First-principles data

As measured, V2Zr (Fd-3m) has a density of 6.4 g/cm³ and a = 7.416 Å (MgCu2 type). Calculations on cubic Laves phase V2Zr with PBEsol yield a mass per unit volume of 6.717 g cm⁻³, a ⟨dNN⟩ of 2.713 Å, a cell length a of 7.255 Å and an average of the 6 shortest interatomic distances from the V site of 2.565 Å.

Calculations on GeSi11 (C2) with Tersoff (force field) yield a Debye characteristic temperature from elastic data of 545.5 K.